Computed values

Q: What does DFT (PBEsol) give for 1T-NbS₂?
A: The N(E) within ~0.4 eV of EF is 0.531 states/eV per atom.

Q: What does hybrid DFT (HSE06) give for the point defect P_O (site 2 of 3) in Pb₃Hf₂SnO₉ (P3m1) (1 in 18) (remark: doubtful)?
A: The calculated largest eigenvalue gap in the neighborhood of the Fermi level is 1.073 eV, the net spin magnetization integrated over the cell is 0.000 μB and the largest atomic spin magnetic moment is 0.000 μB.

Q: What does SCAN+rVV10 give for a 2D sheet of Sb₂SeTe₂ (C2/m) (2 layers)?
A: The CBM depth below vacuum is 4.57 eV.

Task: estimate the hybrid DFT (HSE06) result for the (110) face of IrIn₂ (Fm3̄m) (8.9 Å film) (remark: doubtful: it includes the strain energy of another functional's geometry).
Answer: surface energy per unit area 1.05 J m⁻²

Task: estimate the hybrid DFT (HSE06) result for the (100) face of Ca₂Rh₂Zn (C2/c) (14.1 Å film).
Answer: work function 3.02 eV

Task: estimate the DD-RSH-CAM result for Be2PN3 (Cmc21).
Answer: calculated largest eigenvalue gap in the neighborhood of the Fermi level 7.472 eV and calculated E_LUMO − E_HOMO 7.472 eV

Task: estimate the DFT (PBEsol) result for the point defect Cd_Al in InAlPAs (P4̄m2) (6.25% Cd).
Answer: calculated largest eigenvalue gap in the neighborhood of the Fermi level 1.011 eV and calculated E_LUMO − E_HOMO 0.000 eV

Task: estimate the DFT (PBEsol) result for BaPb₃Mg₂F₁₂ (Amm2) (remark: doubtful).
Answer: average electron effective mass 1.03 mₑ

Q: What does DFT (r2SCAN) give for a neutral Mo vacancy in W2MoN3 (P-6m2) (24-atom cell, from the pure elements) (remark: doubtful: it includes the strain energy of another functional's geometry)?
A: The formation energy is -1.61 eV.

Q: What does HISS give for the (100) face of VPd₂ (Immm) (12.1 Å film) (remark: doubtful: it includes the strain energy of another functional's geometry)?
A: The surface energy per unit area is 1.82 J m⁻².

Q: What does r2SCAN+rVV10 give for Ga substituting for Zr in Co2ZrSi2 (I4/mmm) (1 in 5)?
A: The N(E) within ~0.4 eV of EF is 0.488 states/eV per atom.

Task: estimate the DFT (r2SCAN) result for the (001) face of Ge₃Si₂ (I4₁/amd) (7.0 Å film, hydrogen-capped).
Answer: ionisation energy 5.19 eV

Task: estimate the DFT (PBEsol) result for a film, in (001) orientation, of Ag₈Zn₂Ga (about 12 Å thick (on the ordered crystal's own axes), with Au for the outermost Ag).
Answer: calculated E_gap 0.00 eV

Q: What does DFT (r2SCAN) give for MgRuNiGa (Pmmm)?
A: The cell parameter a is 3.161 Å, the lattice constant b is 4.053 Å and the lattice parameter c is 4.160 Å.

Task: estimate the DFT (LDA) result for the (010) face of Pb₃SnS₄ (P2₁/m) (8.3 Å film).
Answer: ionisation energy 4.88 eV

Q: What does hybrid DFT (HSE06) give for the (101) surface of Hf2Ge (I4/mcm) (4.1 Å film)?
A: The work function is 3.71 eV.

Task: estimate the HISS result for the (110) face of Cu₃AsTe₄ (Pmn2₁) (10.9 Å film).
Answer: work function 5.78 eV

Task: estimate the hybrid DFT (HSE06) result for SnPb3O8 (Pm).
Answer: calculated E_gap 0.78 eV

Task: estimate the OFR2 result for the point defect Cu_Hg in zinc-blende HgSe (1 in 16).
Answer: calculated E_LUMO − E_HOMO 0.000 eV

Task: estimate the DFT (PBEsol) result for the point defect In_Ga× (site 1 of 3) in In₄Ga₃AlAs₈ (Pm) (32-atom cell, from the pure elements).
Answer: formation energy 0.28 eV

Q: What does EAM (force field) give for the (110) face of Au₃Cu₂ (I4/mmm) (6.0 Å film)?
A: The surface energy per unit area is 1.35 J m⁻².
In the lab, Cu0.4Au0.6 (alloy) shows a mean surface energy of 0.91 J/m² (1123 K).

Task: estimate the r2SCAN+SOC result for the (010) face of VMo₃ (Immm) (10.9 Å film).
Answer: calculated E_gap 0.00 eV

Task: estimate the DFT (r2SCAN) result for a 2D sheet of InGa₅TeSe₅ (remark: doubtful).
Answer: CBM depth below vacuum 3.78 eV

Q: What does DFT (PBEsol) give for wolframite-type GaNbO₄?
A: The average electron effective mass is 1.05 mₑ.

Task: estimate the PBEsol+D3 result for the point defect Al_Ga (next to 1 As and 3 Sb) in Ga₂AsSb (Pmn2₁) (1 in 16).
Answer: calculated E_LUMO − E_HOMO 0.021 eV

Task: estimate the DFT (PBEsol) result for the (001) surface of UGeO4 (I41/a) (8.2 Å film) (remark: doubtful).
Answer: work function 4.18 eV

Q: What does mBEEF give for the (010) surface of ZrMoSi (Pnma) (7.0 Å film) (remark: doubtful: it includes the strain energy of another functional's geometry)?
A: The surface energy per unit area is 2.47 J m⁻².

Task: estimate the DFT (r2SCAN) result for Ga substituting for Mn in BaMn2PAs (I4mm) (1 in 10).
Answer: cell parameter a 4.169 Å, lattice parameter c 13.23 Å, average bond length at the dopant site (4 nearest neighbors) 2.483 Å and relative variation of the volume per atom 16.04 %

Q: What does DFT (PBEsol) give for the (10-10) surface of YbZnSn (P63mc) (8.0 Å film) (remark: doubtful)?
A: The N(E) within ~0.2 eV of EF is 2.120 states/eV per atom.

Q: What does hybrid DFT (HSE06) give for a film, in (100) orientation, of Mg₃Pt₇ (about 14 Å thick ({110} on the underlying cubic axes), with In for the outermost Mg)?
A: The work function is 4.42 eV.

Q: What does DFT (r2SCAN) give for BiInO3 (Pnma)?
A: The calculated E_gap is 2.99 eV.

Q: What does hybrid DFT (HSE06) give for the (11-20) surface of NiAgCu4Al2 (R3m) (4.1 Å film)?
A: The calculated E_gap is 0.00 eV.